First-principles data

Formula  Symmetry  System  Functional  Remark  Result
Al5P2AsSb2  Imm2  neutral As-on-P antisite, 70-atom cell, from the pure elements  PBEsol  -  formation energy 0.20 eV
Al$_{2}$Ga$_{3}$P$_{4}$Sb  R3m  (11$\bar{2}$0) face, 7.9 Å thin film  HISS  -  electron affinity 3.98 eV
wolframite-type MoNiO$_{4}$  P2/c  Pb$_\text{Ni}$ defect, 1/4 substitution  LDA  not the ground state  net μ$_{spin}$ per cell 6 μB; largest local magnetic moment (spin contribution) 1.490 μB
GdB$_{2}$  -  slab model of the (11$\bar{2}$0) surface, thickness ≈ 8 Å, Sc substituted for the outermost Gd  HISS  -  electronic DOS in a window of about ±0.2 eV centered on the Fermi energy 0.228 states/eV per atom; spin polarization near the Fermi level -34.49 %; largest local magnetic moment (spin contribution) 7.123 μB
B5P2As2Sb  R3m  -  r2SCAN  -  cell length a 3.385 Å; c lattice constant 41.53 Å
Ca$_{4}$BaTe$_{2}$Se$_{3}$  Cm  -  PBEsol  -  hole conductivity effective mass (directional harmonic mean) 0.388 mₑ; highest Gamma-point phonon wavenumber of the calculated cell 218.2 cm⁻¹; energy of mixing ΔE$_{mix}$ (reference states: BaCa$_{4}$Te$_{5}$ and BaCa$_{4}$Se$_{5}$, both in space group C2/m) 20.42 meV atom⁻¹
MgPd3Au3  P63/m  Ag substituting for Pd, 1 in 12  r2SCAN  -  cell length a 7.488 Å; c lattice constant 4.721 Å; ⟨d⟩ from the doped site to its 12 NNs 2.863 Å; change in average atomic volume 0.589 %
WTa$_{2}$C$_{3}$  I4/mmm  (110) face, 8.8 Å thin film  r2SCAN  -  mean nearest-neighbour distance 2.126 Å; slab thickness between the outermost nuclei 6.914 Å; minimum distance between any two atoms 2.052 Å